DFT results

Sn2ZrHfN4Cl4, two-dimensional (2D) nanosheet
functional: BLYP
electron affinity (EA): 5.66 eV

AlGa7Te2Se2S4, sheet
functional: DFT-PBEsol
remark: doubtful
electron affinity (EA): 4.02 eV